When AuAg (space group P21/m) is calculated with HSE06 hybrid DFT, the DOS within ~0.2 eV of EF is 0.265 states/eV per atom, the ⟨vF⟩ is 12.57 10⁵ m/s, the shear modulus (VRH average) is 30.19 GPa, the Hill-averaged Young's modulus is 83.19 GPa, the Poisson's ratio (Voigt–Reuss–Hill average) is 0.378 and the longitudinal wave velocity of the polycrystalline aggregate is 3.271 km/s.
We ran HISS on NbCo₄Al₃ (space group P4/mmm, No. 123) and found that its atomic volume is 11.6 Å³ per atom.
We ran r2SCAN meta-GGA on CaAl₂Bi₂ (space group R3̄m, No. 166) and found that its atomic volume is 30.4 Å³ per atom.
We ran DFT (PBEsol) on ordered Zr₀.₅Ti₀.₅TaN₂ (space group Pmm2, No. 25) (+2% (001) biaxial strain) and found that its atomic volume is 10.8 Å³ per atom.
We ran HSE06 hybrid DFT on CdZn2STe2 (space group C222) (-2% biaxial strain in the (001) plane) and found that its calculated Eg is 0.63 eV.
When Ti₂MnIr₂PdAl₂ (space group P4̄m2, No. 115) (+2.4% (001) biaxial strain) is calculated with r2SCAN meta-GGA, the lattice strain Δd/d0 of the (001) planes is -2.661 %.
We ran MN15 on ordered Ga₀.₈₇₅Al₀.₁₂₅Te₀.₃₇₅Se₀.₆₂₅ (space group P3m1, No. 156) and found that its calculated lowest direct bandgap is 2.616 eV.
When HfZrTaSe₆ (space group P3m1, No. 156) is calculated with r²SCAN+rVV10, the DOS within ~0.2 eV of EF is 0.310 states/eV per atom.